## BaAuSn2Ge (I4mm)
r2SCAN+SOC results
remark: doubtful: it includes the strain energy of another functional's geometry
BaAuSn3–BaAuGe3 mixing energy (I4mm endmembers as reference): 7.222 meV per atom